Computed values

formula	symmetry	system	functional	remark	result
HfO₄Si	#141	point defect Cu_Hf, M_tot = 4 μ_B at q = +1, M_tot = 3 μ_B at q = 0	HISS	the same atoms are lower as another defect; the spin is unsure; a lower electronic state was found; such values missed their lab check	Franck–Condon shift dFC in charge state +1, from the geometry of charge state 0 1.45 eV; Huang–Rhys factor in charge state +1, starting from the geometry of charge state 0 41; effective harmonic phonon energy of the q = +1 potential energy curve in the +1/0 configuration coordinate diagram 30 meV; Franck–Condon shift dFC in charge state 0, from the geometry of charge state +1 1.48 eV; Huang–Rhys factor in charge state 0, starting from the geometry of charge state +1 41; effective harmonic phonon energy of the q = 0 potential energy curve in the +1/0 configuration coordinate diagram 31 meV
low-cristobalite SiO₂(101) (single-silanol coverage: 4.9 nm⁻²)	-	band of the antisymmetric deformation of CH3 bonded to C (mixed with the scissor of CH2 bonded to C and N; 4 modes per cell) at the reacting site after the step O-H* + SiMe3(NEt2) → O-SiMe2(NEt2)* + CH4, cell area 1.6 nm²	r2SCAN+rVV10	not checked against measurements; the product may have lower forms	infrared band strength per cell for out-of-plane polarisation 6.0 km/mol
C3≡Si• dangling bond near the SiO₂/4H-SiC polar-face interfaces, model 3	-	0.6 Å into the 4H-SiC from interface 1, the Si face, (0001), of 4H-SiC against SiO2, total charge 0, reaction: Si• + HCl → Si-Cl + H	HSE06 + transition-state theory with a kT/h prefactor	one path at one site in one model; the released atom ends up bonded, not free; not checked against measurements	base-10 logarithm of the zero-point-corrected forward rate in s⁻¹ at 125 °C 5.7; base-10 logarithm of the zero-point-corrected forward rate in s⁻¹ at 400 °C 8.8; log10 of the reverse-reaction rate per second with zero-point vibrational energy correction, 125 °C -23.4; log10 of the reverse-reaction rate per second with zero-point vibrational energy correction, 400 °C -8.4
Ti(CH₃)Cl₃ surface species on the silicon termination of C54-TiSi₂(111) with N(CH₃)₂ preadsorbed at an areal density of 3.7 nm⁻²	-	surface cell area 1.36 nm²	RPBE//rev-vdW-DF2	the same calculation in rev-vdW-DF2 missed its lab check on clean surfaces; an adsorbed state may be short-lived; it binds differently on the clean surface	ΔΔE_ads vs. clean surface (positive = weaker binding) -0.03 eV
IrAl	Pm-3m	Pt migration by the vacancy mechanism, on Ir's site, paired with a vacancy of Ir	r2SCAN meta-GGA	-	Bader charge on Pt at the saddle point -2.41 e; magnetic moment of Pt at the transition state 0 μB; transition-state relaxation volume 4.2 Å³; d_min(Pt-Al) at the TS 2.54 angstrom; d_min(Pt-Ir) at the TS 2.94 angstrom
polar orthorhombic (Pca21) Hf₀.₂₅Zr₀.₇₅O₂ with Sc on 12.5% of the cation sites and compensating vacancies on 3.12% of the O sites	-	unstressed, one Zr₂₁Hf₇Sc₄O₆₂ special quasi-random structure, single-domain, long axis labelled 1, positive 3 along the polarization relative to the fluorite parent phase	DFT-LDA	not checked against measurements; the polar phase is strongly distorted	piezoelectric stress coefficient e31 1.68 C/m²; piezoelectric stress coefficient e32 -1.11 C/m²; piezoelectric stress coefficient e15 0.35 C/m²; piezoelectric stress coefficient e24 1.10 C/m²
monoclinic HfO₂	-	C_O-Sn_Hf pair, oxygen site having 3 hafnium neighbours, mean distance 2.08 Å, excess of spin-up over spin-down worth 1 μB at charge +3 and 0 μB at charge +2	DD-r2SCAN	it has rearranged away from the named sites; one charge is never the lowest (negative U); such values missed their lab check	emission linewidth at 0 K for electron capture by the +3 charge state 0.62 eV
molybdenum silicide (MoSi₂)	#139	(001) cleavage with Ni replacing Mo atoms at the fracture plane, C11b-type structure, Ni coverage 2.44 nm⁻² (1 per 4 in-plane primitive cells), neutral supercell, cut across a 1.33 Å interplanar gap, both faces Si-terminated	r2SCAN meta-GGA	-	rigid decohesion energy at an opening of 0.25 Å 0.372 J/m2; rigid decohesion energy at an opening of 0.45 Å 0.956 J/m2; rigid decohesion energy at an opening of 0.54 Å 1.243 J/m2; rigid decohesion energy at an opening of 0.65 Å 1.592 J/m2; rigid decohesion energy at an opening of 0.9 Å 2.326 J/m2; rigid decohesion energy at an opening of 1.4 Å 3.366 J/m2